First-principles data

When Li on the Zn site (Li_Zn) in monoclinic As3 P1 Si2 Zn2 (C2) is calculated with DD-RSH-CAM, the transition level above valence band (0/-1) is 0.03 eV and the transition level below conduction band (0/-1) is 1.77 eV.
When a vacant Sr site (Va_Sr) in tetragonal SrSnO3 (I4/mcm) is calculated with HSE06 (remark: further charges may be stable), the transition level above valence band (+2/-1) is 0.69 eV, the transition level below conduction band (+2/-1) is 2.78 eV, the transition level above valence band (-1/-2) is 0.82 eV and the transition level below conduction band (-1/-2) is 2.66 eV.
We ran HSE06 on a vacant As site (Va_As) in chalcopyrite Ga0.5Al0.5As (I-42d) (remark: further charges may be stable) and found that its transition level above valence band (+3/+1) is 0.24 eV, its transition level below conduction band (+3/+1) is 1.84 eV, its transition level above valence band (+1/-1) is 1.05 eV, its transition level below conduction band (+1/-1) is 1.03 eV, its transition level above valence band (-1/-3) is 1.85 eV and its transition level below conduction band (-1/-3) is 0.23 eV.
When Al on Hf's site in Hf3O3N2 (Cm) (site 2a at 0 0 0) is calculated with HSE06 (remark: further charges may be stable), the transition level above valence band (0/-1) is 0.32 eV and the transition level below conduction band (0/-1) is 4.11 eV.
When S on the N site (S_N) in triclinic Ba4 N4 Ti1 (P-1) (site 2i at 0.08 0.64 0.14) is calculated with r2SCAN with HSE06 band edges, the transition level above valence band (+1/0) is 1.28 eV and the transition level below conduction band (+1/0) is 0.39 eV.
When Cl on the S site (Cl_S) in rhombohedral Lu1 Na1 S2 (R-3m) is calculated with HSE06 (remark: further charges may be stable), the transition level above valence band (+1/0) is 3.23 eV and the transition level below conduction band (+1/0) is 0.05 eV.
When S on the O site (S_O) in hexagonal GeO2 is calculated with r2SCAN with HSE06 band edges (remark: further charges may be stable), the transition level above valence band (+4/+3) is 1.22 eV, the transition level below conduction band (+4/+3) is 4.24 eV, the transition level above valence band (+3/+1) is 1.34 eV, the transition level below conduction band (+3/+1) is 4.13 eV, the transition level above valence band (+1/0) is 1.70 eV and the transition level below conduction band (+1/0) is 3.77 eV.
When a vacant Te site (Va_Te) in orthorhombic Cd1 Hg2 Se1 Te2 (Cmc21) is calculated with r2SCAN+rVV10 with HSE06 band edges (remark: further charges may be stable), the transition level above valence band (+2/0) is 0.30 eV and the transition level below conduction band (+2/0) is 0.17 eV.